Task: estimate the rVV10 result for substitutional bismuth on the platinum site in SnPtSe4 (P-3m1) (1 in 4).
Answer: lattice constant a 3.935 Å, lattice constant c 11.18 Å, mean distance from the doped site to its 6 nearest neighbours 2.869 Å and change in volume per atom 3.078 %

Q: What does DFT (PBEsol) give for TiAlN2 (P3m1)?
A: The volume is 11 Å³/atom.

Task: estimate the PET-OMAD-S (machine-learned potential) result for Cs2Se3(100) surface (Cmc2_1) (12.2 Å film).
Answer: surface energy 0.2 J/m2

Q: What does DFT (PBE) give for a neutral B interstitial in ZrN (P63/mmc) (36-atom cell, Zr-rich)?
A: The formation energy is 3.9 eV.